First-principles data

rev-vdW-DF2 gives the band of the antisymmetric deformation of CH3 bonded to S (2 modes per cell) at the reacting site after the step OH* + MeSO3H → O3SMe* + H2O on (-111) facet of monoclinic HfO2 hydroxylated to 2.3 terminal and 2.3 bridging OH sites per nm² (cell covering 1.3 square nanometres) (remark: such values missed their lab check in r2SCAN+rVV10; the product may have lower forms) a mean harmonic wavenumber weighted by IR intensity of 1402 1/cm.
r2SCAN+rVV10 gives the band of the antisymmetric C-H stretch of CH3 bonded to O (6 modes per cell) at the reacting site before the step O-Hf(OMe)3* → O-HfH(OMe)2* + H2C=O (earlier: Hf(OMe)4 monomer binds at O-H and loses OMe as MeOH) on α-cristobalite SiO2(101) with 4.9 single silanols per nm² (1.6 nm² cell) (remark: such values missed their lab check in r2SCAN+rVV10) a mean harmonic wavenumber weighted by IR intensity of 3063 1/cm, an anharmonic vibrational frequency in the Morse approximation of 2931 1/cm and a harmonic band position after H → D exchange of 2272 1/cm.